Computed values

TlPbBr3 (Pm-3m), on the lattice of KPbBr3
functional: DFT-PBEsol
elastic constant C44: 1.72 GPa
Poisson's ratio (Hill average): 0.358

ordered ZrS0.5SeTe0.5 (P3m1), +2% uniaxial strain along [1-100], other dimensions held
functional: DFT-PBEsol
density of states within about 0.4 eV of the Fermi level: 0.454 states/eV per atom

ZrAg (R-3m)
functional: PET-MAD-S 1.6 (machine-learned potential)
energy relative to the P4/nmm structure: 284.7 meV/atom

NaNdS2 (R-3m), -0.5% biaxial strain in the (0001) plane
functional: PET-OMat-S+D3(BJ) (machine-learned potential)
volume: 23.4 Å³ per atom

CuNi3Zn4 (I4/mmm), +1.6% biaxial strain in the (001) plane
functional: DFT-PBEsol
volume: 11.8 Å³ per atom

AlBN2 (P-6m2)
functional: rVV10
calculated smallest direct gap: 2.376 eV

Sb4P3I3 (Pm)
functional: DFT-r2SCAN
calculated band gap: 0.00 eV

YSc (P-6m2), -0.75% uniaxial strain along [0001]
functional: DFT-PBEsol
calculated band gap: 0.00 eV

Nb
functional: DFT-PBE
bulk modulus: 171 GPa
expt.: bulk modulus = 170.2 GPa (300 K)

ScInGaAlO6 (R3), +3% biaxial strain in the (0001) plane, other dimensions held
functional: MACE-MPA-0 (machine-learned potential)
energy relative to the unstrained cell: 26.84 meV/atom
mean in-plane stress, positive in tension: 12.27 GPa

Mo2Ru5Co (Amm2), +1% biaxial strain in the (010) plane
functional: DFT-PBE
lattice constant a: 4.350 Å
lattice constant b: 5.410 Å
lattice constant c: 9.519 Å
density: 11.21 g/cm³
mean distance to the nearest neighbour: 2.668 Å
shortest distance from Ru to its first shell of neighbours: 2.636 Å

LaYLuScO6 (R3)
functional: DFT-HSE06
calculated smallest direct gap: 5.555 eV

NaGaSe2 (P-6m2)
functional: revPBE+D3(BJ)
remark: doubtful: the cell isn't fully relaxed
formation energy: -0.25 eV per atom

TaNbW2Mo2 (Amm2), +1.6% biaxial strain in the (100) plane
functional: DFT (LDA)
density of states within about 0.2 eV of the Fermi level: 0.498 states/eV per atom

Ga4As3 (R-3m)
functional: DFT-PBEsol
remark: doubtful
density of states within about 0.2 eV of the Fermi level: 0.407 states/eV per atom

SnSi4C3Ge2 (R3m), at 6 GPa
functional: DFT (LDA)
density of states within about 0.2 eV of the Fermi level: 0.136 states/eV per atom